Simulation summary

Formula & Symmetry & Case & Method & Remark & Result \\
\hline
ordered Cd$_{0.75}$Zn$_{0.25}$S$_{0.25}$Te$_{0.75}$ & R3m & - & r²SCANh & - & energy at which optical absorption first reaches 10 per micrometre 3.016 eV; optical reflectivity at a wavelength of 589 nm 22.26 %; n at 589 nm 2.777; Im(ñ) at 589 nm 0.153; n at 193 nm 1.817; Im(ñ) at 193 nm 1.974 \\
Cd8SeS3Te4 & Pm & at 4 GPa & HSE06 & - & longest S–neighbour distance in the first coordination sphere 2.570 angstrom; ΔV/V -7.055 % \\
C5H8Cl8V2O5 & P21/c & - & rVV10 & - & calculated smallest direct gap 1.016 eV \\
CaSiCl$_{6}$ & Fm$\bar{3}$m & - & PBEsol+D3 & doubtful & directionally averaged hole effective mass (harmonic mean) 1.749 m_0 \\
CoPdSi$_{4}$ & P4/mmm & - & LDA & - & heat of formation -0.47 eV per atom \\
Bi$_{3}$As$_{5}$Te$_{6}$ & Pm & (001) plane strained biaxially by -2% & r2SCAN & - & longest Bi–neighbour distance in the first coordination sphere 3.236 angstrom; lattice strain Δd/d$_{0}$ of the (001) planes 3.458 % \\
Mg$_{2}$GdCu & I4/mmm & - & LDA+U & - & V/N 19.3 Å³ per atom \\
ordered Ta$_{0.5}$Nb$_{0.5}$W$_{0.5}$Mo$_{0.5}$ & P$\bar{4}$3m & - & r2SCAN & - & heat of formation -0.12 eV per atom \\